Crystal, Symmetry, Theory, Mean Bader basin volume (Tl) [Å³], Mean Bader basin volume (Au) [Å³], Mean Bader basin volume (I) [Å³]
TlAuI6, "P-1, No. 2", r²SCAN+rVV10, 33.2, 23.6, 42.9